Simulation summary

[r²SCAN] zinc metasilicate (Pbcm, no. 57): theoretical density = 3.374 g/cm^3, average nearest-neighbor distance = 1.683 Å, a-axis length = 9.360 Å, b-axis lattice constant = 10.87 Å, c lattice constant = 5.475 Å, average distance from the Zn site to its 6 nearest neighbors = 2.204 Å [lab value: ZnSiO3 (amorphous): density 3.86 g/cm³ (glass)]
[GGA-PBEsol] gallium antimonide (P4/mmm, no. 123), pressure: 3 GPa: average volume per atom = 22.0 Å^3/atom
[GGA-PBEsol] Ti2NbMoSi4 (Pmm2, no. 25): mean density of states in a window of roughly ±0.2 eV centred on E_F = 0.513 states/eV per atom
[GGA-PBEsol] CoPt2Ni (Cmmm, no. 65), (100)-plane biaxial strain: -0.75% (remark: not the ground state): a-axis length = 5.391 Å, b-axis lattice constant = 7.113 Å, c lattice constant = 2.664 Å, theoretical density = 16.51 g/cm^3, average nearest-neighbor distance = 2.599 Å, distance from platinum to the closest atom in its first coordination shell = 2.599 Å
[SevenNet-l3i5 (machine-learned potential)] BaMn2Bi2 (I4/mmm), +3.6% biaxial strain in the (100) plane, other dimensions held: strain energy = 16.91 meV per atom, mean in-plane normal stress in the tension-positive convention = 2.467 GPa
[GGA-PBEsol] zinc-blende magnesium sulfide: ΔE_f = -1.41 eV/atom [lab value: MgS (rock-salt, Fm-3m): formation enthalpy -351 kJ/mol (298 K)]
[GGA-PBEsol] NbNiAl2 (I-4m2, no. 119): elastic modulus C13 = 116.3 GPa, elastic modulus C33 = 200.4 GPa, elastic modulus C44 = 50.90 GPa, Poisson's ratio (Voigt–Reuss–Hill average) = 0.355
[GGA-PBEsol] hexagonal close-packed titanium: mean density of states in a window of roughly ±0.2 eV centred on E_F = 1.056 states/eV per atom